Simulation summary

Formula & Symmetry & Case & Functional & Remark & Result \\
\hline
amorphous InGaZnO4 of low density (5.24 g/cm³) & - & Zn atom (bonded to 3 O; 3.45 Å from the defect) at interstitial H (charge -1; as H on metal; nearest metals In at 1.9 Å, In at 2.1 Å, Ga at 3.1 Å, Zn at 3.3 Å and Zn at 3.5 Å) & HSE06 on r²SCAN geometries & such values missed their lab check; a learned potential made the glass; usually not the lowest form at this charge & zinc-67 quadrupolar coupling C_Q 54.2 MHz \\
amorphous In-Ga mixed oxide with a molar In-to-Ga ratio of 1:1 & - & In atom (with a share of the trapped electrons; neighbours O at 2.10, 2.15, 2.19 and 2.30 Å; nearest metal In at 2.91 Å; 2.0 Å from the defect) at an O vacancy holding one H (charge -1; as H on metal; the missing O was bonded to 3 In and 1 Ga; nearest metals In at 2.0 Å, Ga at 2.1 Å, In at 2.2 Å, In at 2.4 Å and Ga at 3.2 Å) & r²SCAN & not checked against measurements; a learned potential made the glass; it may ionize in a larger cell; metals trap two of the electrons, and in HSE06 such forms are almost never as stable as charge +1; without the cell's charged background, about 0.2 eV higher per unit of positive charge; with the core hole its sign may differ & initial-state In 1s core-level binding energy shift relative to the In average in the defect-free film -0.10 eV; initial-state In 1s core-level binding energy shift relative to the same atom in the defect-free structure -0.19 eV \\
w-AlN(0001) parallel-plate capacitor (WSi$_2$(110) plates, shorted, V = 0) & - & 8 cation planes thick, tetragonal WSi2 strained to fit the film, abrupt single-domain model & TASK on r²SCAN+rVV10 geometries & the same calculation in HSE06 missed its lab check; an electrode reconstructed & Φ$_n$ (P pointing away from the interface) 3.50 eV; electron barrier height for polarization directed toward the interface 3.84 eV; hole injection barrier at the electrode from which the polarization points away 2.51 eV; Schottky barrier for holes Φ$_{Bp}$ (P toward the contact) 2.17 eV \\
wurtzite AlN with Ca on 16.7% of the cation sites and Si on 16.7% of the cation sites & - & stress-free, one quasi-random Al32Ca8Si8N48 cell & r²SCAN & not checked against measurements & a lattice parameter 3.185 Å; c-axis lattice constant 5.087 Å \\
gas-phase dissociative electron attachment e⁻ + Ta(tBu)Cl4 → Ta(tBu)Cl3⁻ (rearranged) + Cl & - & - & B2GP-PLYP-D3(BJ)//ωB97X-D3(BJ) & not checked against measurements & thermochemical threshold at 0 K 2.49 eV \\
zinc-blende AsIn & F$\bar{4}$3m & $\mathrm{Au_{i}}$ defect & DD-RSH-CAM & a lower state may be missing; this method missed its lab check & maximum stable charge state, q$_{max}$ 1 e; q$_{min}$ (lowest stable charge state) 0.00 e \\
Si-H/NH-terminated β-Si$_3$N$_4$(0001) (6.0 and 6.0 nm⁻², respectively) & - & reaction BuSH → SBu* + H* (by S-H scission, opening one of the surface's Si-N bonds; BuSH = butanethiol), 1.50 nm² supercell, gas pressure 10 Pa & transition-state theory on optB88-vdW//r²SCAN+rVV10 & r2SCAN+rVV10 missed its lab check on sticking probabilities; a lower path may exist; the product can fall back, so it assumes a further step that takes 1 s; with estimated vibrations & log10 of net reaction events per site per second at 150 °C, disregarding competing reactions -20.6; log10 of net reaction events per site per second at 250 °C, disregarding competing reactions -19.3; log10 of net reaction events per site per second at 350 °C, disregarding competing reactions -18.5; log10 of net reaction events per site per second at 450 °C, disregarding competing reactions -17.8 \\
surface-hydroxylated (0001) α-Al$_2$O$_3$ (areal density of bridging OH = 15.3 nm⁻²) & - & Al atom (in C4H10AlO; bonded to O and C, and to 2 O of the surface) of the adsorbed product of the step O-H* + AlMe2(OiPr) → O-AlMe(OiPr)* + CH4, surface concentration Γ = 0.73 nm⁻² & PBEsol ΔSCF on r²SCAN+rVV10 geometries & its lab check passed, but had no case like this; the product may have lower forms & XPS chemical shift of Al 2p3/2 from the substrate component -0.03 eV \\